Computed values

freestanding Hf₀.₅Zr₀.₅O₂ membrane with (101) faces and 6 cation layers, derived from the tetragonal P42/nmc polymorph, indexed on a 3.6 × 3.6 × 5.2 Å cell, Hf and Zr in alternate planes, with 2 H2O taken up on each face, doped with 1 Ge for Hf per 45 Å² cell, dopants in the outermost cation layer at the face with the higher vacuum level before doping by LDA on r2SCAN+rVV10 geometries (remark: not checked against measurements) => solution energy (taking up rutile GeO2 and giving off monoclinic HfO2) -0.017 eV per Ge
free-standing rutile (P42/mnm) SnO₂(110) slab with 6 cation layers, 2×1 cell, bare, 1 Ge_Sn per 43 Å² cell, dopants in the middle layers by one-shot HSE06 on r2SCAN+rVV10 orbitals and geometries (remark: not checked against measurements) => solution energy (taking up rutile GeO2 and giving off rutile SnO2) 0.611 eV per Ge
freestanding ZrO₂ membrane with (101) faces and 6 cation layers, derived from the tetragonal P42/nmc polymorph, indexed on a 3.6 × 3.6 × 5.2 Å cell, with 2 H2O taken up on each face, doped with 1 Ge for Zr per 45 Å² cell, dopants in the outermost cation layer by LDA on r2SCAN+rVV10 geometries (remark: not checked against measurements) => solution energy (taking up rutile GeO2 and giving off monoclinic ZrO2) -0.232 eV per Ge